Simulation summary

La8RhSb2 (space group C2/m); r2SCAN; N(EF) 0.75 per eV per atom
Sc6MgIn5 (space group Immm); r2SCAN; N(EF) 0.58 per eV per atom
Ag2AuGeSe4 (space group I-4); r²SCAN+rVV10; N(EF) 0.76 per eV per atom
Ni2InAl (space group P4/mmm); r2SCAN; N(EF) 0.43 per eV per atom
WFe4Al5 (space group P4/mmm); r2SCAN; N(EF) 0.38 per eV per atom
Ti5CO2N2 (space group R-3m); r2SCAN; N(EF) 0.51 per eV per atom
Fe2PtGe (space group P4/mmm); r2SCAN; N(EF) 0.59 per eV per atom
BaCuIn (space group Pnma); r2SCAN; N(EF) 0.19 per eV per atom
Ti6O (space group P-31c); r2SCAN; N(EF) 0.53 per eV per atom
HfCuBi (space group I4/mmm); r²SCAN+rVV10; N(EF) 0.41 per eV per atom
Zr3Cu4 (space group I4/mmm); r2SCAN; N(EF) 0.38 per eV per atom
HfRuSi (space group Ima2); r2SCAN; N(EF) 0.32 per eV per atom
Cu3Si (space group Pmm2); r2SCAN; N(EF) 0.26 per eV per atom
Ag2ZnAl (space group P4/mmm); r2SCAN; N(EF) 0.18 per eV per atom
Sc4CoZn3 (space group P4/mmm); r2SCAN; N(EF) 0.59 per eV per atom
Zr3PdPt2Zn2Al (space group Amm2); r2SCAN; N(EF) 0.53 per eV per atom
CaSc2MgAu4 (space group R-3m); r2SCAN; N(EF) 0.54 per eV per atom
Ti2ZnGa (space group Fm-3m); r2SCAN; N(EF) 0.60 per eV per atom
ZrNbSnC (space group P-3m1); r2SCAN; N(EF) 0.35 per eV per atom
La3Pt7Au2 (space group R-3m); r2SCAN; N(EF) 0.56 per eV per atom
Y3Ru2Sn7 (space group Cmmm); r2SCAN; N(EF) 0.56 per eV per atom
SmCo4B (space group P6/mmm); r2SCAN; N(EF) 0.53 per eV per atom
Pt2P (space group Cmc21); r2SCAN; N(EF) 0.25 per eV per atom
Sc4MgSnC2 (space group P-6m2); r2SCAN; N(EF) 0.37 per eV per atom